Computed values

| Crystal | Space group | System | observed | Method | Electron effective mass [m_e] |
|---|---|---|---|---|---|
| InP | - | - | electron mass = 0.077 m_e (conductivity) | vdW-DF-C09 | 0.04 |
| ZnO | F-43m | +1.2% uniaxial strain along [110] | unstrained ZnO (P63mc): electron mass = 0.28 m_e (density-of-states) | LDA | 0.12 |
| zinc-blende CdS | F-43m | at 2 GPa | CdS (P63mc) at ambient pressure: electron mass = 0.2 m_e (300 K) | SCAN | 0.15 |
| Ruddlesden-Popper Ba$_{2}$O$_{4}$Sn | - | ε = +1.6% along [001], all other strain components zero | - | GLLB-SC | 0.46 |
| Hf$_{3}$Ni$_{4}$Sn$_{4}$Ti | No. 215 | - | - | PBEsol | 0.55 |
| SnSiO4 | I-4 | - | - | PBEsol | 0.60 |
| antifluorite Na$_{2}$S | - | - | - | PW91 | 0.29 |
| InGaN2 | P3m1 | -1.2% biaxial strain in the (0001) plane | - | GLLB-SC | 0.10 |